Computed values

Compound & Space group & Functional & Volume [Å³/atom] \\
\hline
AlPd$_2$Hf & P6$_3$/mmc & DFT (PBEsol) & 16.6 \\